* free-standing slab model of the (100) surface of polar orthorhombic Pmn2_1 HfO₂ containing 8 cation layers, indexed on a 3.4 × 5.1 × 3.8 Å cell, bare: one-shot HSE06 on r2SCAN+rVV10 orbitals and geometries (remark: this method missed its lab check; the k-mesh can miss a band edge) depth of the bulk valence band maximum below the average of the two surface vacuum levels 6.50 eV
* free-standing (010) slab of polar orthorhombic (Pca21) ZrO₂ with 3 cation layers, polar axis c, bare: r2SCAN+rVV10 (remark: not checked against measurements; it may have no barrier to the lower form; only metastable; the k-mesh can miss a band edge) surface ionization potential on the side where the vacuum level lies higher 7.35 eV, ionisation energy I measured to the lower of the slab's two vacuum levels 7.03 eV, higher-vacuum-level-side electron affinity 3.59 eV, electron affinity of the surface with the lower vacuum level 3.27 eV, computed energy gap (counting any surface states) 3.76 eV
* β-Ga₂O₃ film (C2/m phase, (2̄01) orientation, free-standing, 8 cation layers), indexed on a 12.2 × 3.0 × 5.8 Å cell, bare: r2SCAN+rVV10 (remark: not checked against measurements; the k-mesh can miss a band edge) mean ionization potential (IP) of the top and bottom surfaces 8.02 eV, depth of the conduction band minimum below the vacuum level, averaged over both faces 5.20 eV, computed energy gap (counting any surface states) 2.82 eV
* free-standing (111) slab of polar orthorhombic (Pca21) Hf₀.₅Zr₀.₅O₂ with 2 cation layers, polar axis c, Hf and Zr in alternate planes, 1×2 cell, with 1 × (O²⁻ added on the positive face and O²⁻ taken off on the negative face) per 91 Å² cell: r2SCAN+rVV10 (remark: the same calculation in HSE06 missed its lab check; it may have no barrier to the lower form; only metastable; the k-mesh can miss a band edge) depth of the bulk valence band maximum below the vacuum level of the positive polar face 7.36 eV, ionisation potential from the bulk valence band maximum at the negatively polarised face 6.95 eV
* free-standing TiO₂(110) thin film (rutile, P42/mnm, 4 cation layers), 2×1 cell, with 4 H2O taken up on each face per 38 Å² cell: one-shot HSE06 on r2SCAN+rVV10 orbitals and geometries (remark: not checked against measurements; some molecules are loosely bound and turn easily; sensitive to the arrangement of H; the k-mesh can miss a band edge) mean ionization potential (IP) of the top and bottom surfaces 7.28 eV
* unsupported 8-cation-layer slab model of the (0001) surface of α-Al₂O₃ (corundum, R3̄c), indexed on a 4.8 × 4.8 × 13.0 Å cell, with 1 HCl taken up on each face per 20 Å² cell: r2SCAN+rVV10 (remark: the same calculation in HSE06 missed its lab check; sensitive to the arrangement of H; the k-mesh can miss a band edge) depth of the bulk valence band maximum below the average of the two surface vacuum levels 9.33 eV
* free-standing (01-11) film of 6 cation layers cut from hexagonal (P-3m1) La2O3, indexed on a 3.9 × 3.9 × 6.1 Å cell, 2×1 cell, with 1 NH3 taken up on each face per 55 Å² cell: r2SCAN+rVV10 (remark: the same calculation in HSE06 missed its lab check; sensitive to the arrangement of H; the k-mesh can miss a band edge) depth of the bulk valence band maximum below the average of the two surface vacuum levels 5.17 eV
* 8-cation-layer free-standing (100) slab of NaCl-type MgO (Fm-3m), at -2% biaxial strain, bare: r2SCAN+rVV10 (remark: the same calculation in HSE06 missed its lab check; the k-mesh can miss a band edge) depth of the bulk valence band maximum below the average of the two surface vacuum levels 5.40 eV
* unsupported w-AlN(0001) film (P6_3mc, 6 cation layers), 2×2 cell, with 3 × (OH⁻ added on the positive face and H⁺ added on the negative face) per 33 Å² cell: r2SCAN+rVV10 (remark: not checked against measurements; sensitive to the arrangement of H; the k-mesh can miss a band edge) ionisation energy of the positively polarised face 5.37 eV, ionization energy of the negative polar surface 3.76 eV, electron affinity (positive polarization face) 2.39 eV, electron affinity of the negative polar surface 0.78 eV, computed energy gap (counting any surface states) 2.98 eV
* free-standing (1̄11) slab of monoclinic (P21/c) ZrO₂ with 6 cation layers, bare, doped with 2 Al for Zr and 1 O vacancy per 44 Å² cell, dopants in the middle layers: one-shot HSE06 on r2SCAN+rVV10 orbitals and geometries (remark: not checked against measurements; the doped film is only metastable; the k-mesh can miss a band edge) surface ionization potential on the side where the vacuum level lies higher 7.62 eV, ionisation energy I measured to the lower of the slab's two vacuum levels 7.58 eV, higher-vacuum-level-side electron affinity 2.41 eV, electron affinity of the surface with the lower vacuum level 2.36 eV, computed energy gap (counting any surface states) 5.22 eV